First-principles data

When orthorhombic Sr-Zn-Ga compound Sr<sub>2</sub>ZnGa<sub>3</sub> (space group Pmm2, No. 25) is calculated with HSE06 hybrid DFT (remark: doubtful: it includes the strain energy of another functional's geometry), the ΔH<sub>f</sub> is -0.43 eV/atom.
We ran MACE-MPA-0 (machine-learned potential) on orthorhombic indium sulfide InS (space group Pnnm, No. 58) ((001) biaxial strain, ε = +1%) and found that its E<sub>strained</sub> − E<sub>unstrained</sub> is 1.417 meV/atom and its average in-plane stress (tensile positive) is 0.897 GPa.
We ran DFT (PBEsol) on tetragonal calcium beryllium nitride Ca<sub>2</sub>BeN<sub>2</sub> (space group I4/mmm, No. 139) and found that its V/N is 14.2 Å^3/atom.
We ran MS-B86bl on trigonal Y<sub>2</sub>CN<sub>2</sub>O<sub>2</sub> (space group P-3m1, No. 164) and found that its ΔH<sub>f</sub> is -2.13 eV/atom.
We ran r2SCAN+SOC on Nb2W3C2N3 (space group P-6m2) and found that its density of electronic states g(E) within roughly 0.2 eV on either side of the Fermi level is 0.255 states/eV per atom.
When orthorhombic In<sub>2</sub>Au<sub>4</sub>SbBi (space group Fmmm, No. 69) is calculated with DFT (PBEsol), the V/N is 23.1 Å^3/atom.
When rhombohedral strontium indium lead chloride SrIn<sub>2</sub>PbCl<sub>6</sub> (space group R3, No. 146) is calculated with DD-RSH-CAM, the calculated smallest direct gap is 5.047 eV.
We ran PET-OMAD-S (machine-learned potential) on triclinic SnGe<sub>2</sub>Si<sub>2</sub>C (space group P1, No. 1) and found that its ΔH<sub>f</sub> is 0.22 eV/atom.
When monoclinic indium telluride In<sub>2</sub>Te<sub>5</sub> (space group C2/m, No. 12) (+0.75% strain applied along the [010] axis) is calculated with r2SCAN+D3(BJ), the a-axis length is 13.62 Å, the b lattice parameter is 4.364 Å, the lattice parameter c is 9.949 Å, the calculated density is 5.899 g/cm3, the average distance from each atom to its closest neighbor is 2.817 Å and the shortest Te–neighbor distance in the first coordination shell is 2.742 Å.
When monoclinic CsHBrI (space group Pm, No. 6) is calculated with PET-MAD-S 1.6 (machine-learned potential), the V/N is 42.9 Å^3/atom.
When orthorhombic Pt-Pd-Mg compound Pt<sub>2</sub>Pd<sub>2</sub>Mg (space group Immm, No. 71) is calculated with rev-vdW-DF2, the calculated energy gap is 0.00 eV.
When tetragonal Ba-Mg-Ag compound BaMgAg (space group I4/mmm, No. 139) is calculated with DFT (PBEsol), the room-temperature resistivity is 30.8 μΩ·cm.